At the mBEEF level, ZrVC (I-42d) (remark: doubtful: it includes the strain energy of another functional's geometry) shows a formation energy from the elements of -0.4 eV atom⁻¹.
According to GGA-PBEsol, Rb2AgRhH6 (P-3m1) has a compression modulus of 22 GPa.
At the r²SCAN level, Cr5Pt (Cmmm) (remark: doubtful) shows a density of electronic states g(E) within roughly 0.2 eV on either side of the Fermi level of 0.410 states/eV per atom, a spin polarization near the Fermi level of 73.06 %, an arithmetic mean of the Voigt and Reuss shear moduli of 87.64 GPa, a VRH-averaged elastic modulus E of 214.3 GPa, a largest local magnetic moment (spin contribution) of 3.099 μ_B and an isotropic Poisson ratio (VRH) of 0.223.
According to PBEsol+U, Li2SnN2 (P-3m1) has an atomic volume of 10 Å^3/atom.
According to r²SCAN, HfWSi (Pnma) (remark: without LO-TO splitting) has a highest Γ-point phonon frequency of 417 cm^-1.
At the HSE06 level, Zr2GeS5Te (Cm) (remark: doubtful: it includes the strain energy of another functional's geometry) shows a mixing energy relative to Ge3S5Te and Zr3S5Te in the P31m structure of 32.91 meV atom⁻¹.
At the GGA-PBEsol level, TaRuAs (F-43m) (+3% biaxial strain in the (111) plane, other dimensions held) shows a strain energy of 41.43 meV atom⁻¹ and an average in-plane stress (tensile positive) of 12.23 GPa.
At the r²SCAN level, Ag2HPS4 (P1) shows an atomic volume of 20 Å^3/atom.